| compound | case | functional | remark | result |
|---|---|---|---|---|
| t-PbZr0.5Ti0.5O3(001) (space group P4mm) between Ir-terminated IrAl(001) electrodes in short circuit | 17 cation planes thick, ending in (Zr,Ti)O2, ordered alloy, CsCl-type IrAl strained to fit the film, abrupt single-domain model | RPBE on r2SCAN+rVV10 geometries | the same calculation in r2SCAN+rVV10 missed its lab check; the electrode is strained by up to 5.7%; sensitive to the k-mesh; carriers spilled into the film in r2SCAN+rVV10, so barriers and fields reflect a pinned band edge, not the interface; includes any change in the interface's bonding | electron barrier with polarization pointing away from the electrode minus that with it pointing toward the electrode 1.22 eV |
| reaction Ni(iPr-amd)2(g) + 2 Al(CH3)2Cl(g) + 1/2 H2(g) → NiAl(s) + Al(CH3)Cl2(g) + 2 CH3CH(CH3)NC(CH3)NC(CH3)CH3(g) + 3 CH4(g) | iPr-amd: N,N'-diisopropylacetamidinate | ωB97M-V with measured sublimation enthalpies and rev-vdW-DF2's formation energy of the solid | this method missed its lab check | ΔH_rxn(298 K) -2.20 eV |
| monoclinic HfO2 | point defect Rh_{Hf}, charge 0, spin 1/2, about C1 symmetry, nucleus: Rh with 6 O at 1.91 to 2.17 Å, part of the defect and with the most spin | DD-PBE0 on HSE06 geometries | transition-metal guests' couplings missed their lab check; the orbital term is left out, and may be large | A_iso(¹⁰³Rh) 39.2 MHz; anisotropic ¹⁰³Rh hyperfine constant b (A∥ = a + 2b) 21.1 MHz |
| antipolar orthorhombic (Pbca) HfO2 with S on 6.25% of the anion sites | no applied stress or strain, modeled with a Hf32O60S4 cell | HSE06 on r2SCAN+rVV10 geometries | not checked against measurements | highest occupied state relative to that of the ferroelectric Pca2_1 phase (anion alignment) -0.22 eV; conduction band minimum relative to that of the polar Pca21 phase (aligned at the anions) -0.24 eV |